Calculated properties

BLYP+D3 gives Ga substituting for Hg in Mg2CdHgSe4 [I-42m] (1 in 4) (remark: doubtful: it includes the strain energy of another functional's geometry) an energy of substitution of -0.3 eV.
WC predicts that Co_Al in tetragonal Al1 Ni2 O4 [I41/amd] (1 in 4) has a DOS within ~0.4 eV of EF of 0.570 states/eV per atom, a spin polarization near the Fermi level of 58.41 %, a M_tot per cell of 13.99 μ_B and a max. atomic spin moment ms of 2.199 μ_B.